Crystal, Space group, System, Functional, Result
CaPd2Si2, I4/mmm, "Ge substituting for Si, 1 in 10", WC, "near-Fermi-level density of states (DOS, window half-width ≈ 0.4 eV) 0.514 states/eV per atom"
thorite (ThSiO₄), -, "La dopant on a Th site, substituted fraction x = 1/8", DFT-r2SCAN, cell parameter a 7.158 Å; unit-cell parameter c 6.352 Å; avg. dopant–NN distance (8 neighbors) 2.482 Å; relative change in volume per atom 0.570 %